DFT results

the aqueous [Zn(C2H3N3)2(H2O)4]²⁺ ion (octahedral, singlet, ligand bound by 2 ring N, protonated at ring N ×2; ligand, in any protonation state: 1,2,4-triazole) was studied in ωB97M-V/SMD//B3LYP-D4 with no outer waters, where its Zn-N(ring) bond order (Wiberg) equals 0.15 and its Zn–OH2 Wiberg bond index equals 0.10.
[Zn(CH2N5)(OH)(H2O)2] in aqueous solution (distorted tetrahedral, singlet, ligand bound by 1 ring N; ligand, in any protonation state: 5-aminotetrazolate) was studied in ωB97M-V/SMD//B3LYP-D4 with no outer waters, where its Zn-N(ring) bond order (Wiberg) equals 0.21, its bond order between zinc and coordinated OH⁻ from Wiberg analysis equals 0.27 and its Zn–OH2 Wiberg bond index equals 0.11.